DFT results

- indium monotelluride-II, under 1 GPa pressure: revTPSS electronic density of states near the Fermi level (within about 0.2 eV) 0.458 states/eV per atom
- hexagonal Co2Cu (P-6m2, No. 187): MACE-MPA-0 (machine-learned potential) (remark: without LO-TO splitting) maximum zone-center phonon frequency (no LO-TO splitting) 249 cm-1
- monoclinic Si6Ge5Sn (Cm, No. 8), strained +4.5% in shear between [010] and [100]: PET-OMAD-S (machine-learned potential) total energy per atom referenced to zero strain 4.358 meV per atom, shearing stress 1.378 GPa
- wurtzite aluminum nitride: PBE one-third of the trace of the high-frequency dielectric tensor 4.522; vs experiment: electronic permittivity = 4.6
- orthorhombic NiMnF4 (Cmmm, No. 65), ε_biax = +2.25% in the (100) plane: HSE06 magnetic moment per atom 0.5 μB/atom
- trigonal SnTaSe3Te (P3m1, No. 156): rVV10 calculated E_gap 0.0 eV
- A15 trivanadium silicide (Pm-3n, No. 223), ε_biax = -0.5% in the (111) plane: PET-MAD-S 1.6 (machine-learned potential) (remark: without LO-TO splitting) maximum zone-center phonon frequency (no LO-TO splitting) 366 cm-1
- Ti4SeS7, 2D sheet, uniaxially strained by +1.5% along a shortest lattice vector: HSEsol (remark: doubtful: the cells may differ in a second way, such as a distortion that only some of them made, so their differences needn't come from the stated change) EA 5.5 eV